{"formula": "structurally rearranged amorphous SiO2 carrying free OH groups after adsorbing 4.1 HF molecules per square nanometer", "case": "surface area of 1.45 nm² per cell", "xc": "r2SCAN+rVV10", "remark": "a rebuilt layer, which a real surface needn't reach; one patch of a glass that a learned potential made", "LUMO level of the upper half of the slab relative to vacuum [eV]": -1.65}